Formula	Space group	Method	Result
Ca2P2Sr	P-3m1, No. 164	r2SCAN+rVV10 shifted to the HSE06 gap	computed onset above band gap 0.42 eV; onset of direct absorption at 10 per μm 3.05 eV; direct absorption at 589 nm 0.00 per μm; efficiency of an ideal solar cell 0.5 μm thick by direct absorption 6.6 %
C6H12PN3	R3m, No. 160	r2SCAN+rVV10	formation energy -0.1 eV per atom
Cr3Si-type Nb3Pt	-	r²SCAN	colour CIELAB (L*) 85; colour CIELAB (a*) -3; colour CIELAB (b*) -1; colour CIELAB (C*) 3
AgCl6Os	P4_2/m, No. 84	r²SCAN	volume 25 Å³ per atom
IrLaNi	Imma, No. 74	r²SCAN	quadrupole coupling size (Ni) 10.3 MHz; highest NQR line (Ni) 5.43 MHz
La12Rh2Ir5	C2/m	r²SCAN	mean Bader basin volume (La) 27.7 Å³; mean Bader basin volume (Rh) 30.7 Å³; mean Bader basin volume (Ir) 37.5 Å³
AlPd8Sb2	C2/m, No. 12	r²SCAN	interband ε2 (3 eV) 9.4; interband ε2 (5 eV) 6.3
TiNb2B4	Immm	r²SCAN	nearest neighbours (B–B) 1.74 Å; nearest neighbours (Nb–B) 2.37 Å; nearest neighbours (Ti–B) 2.42 Å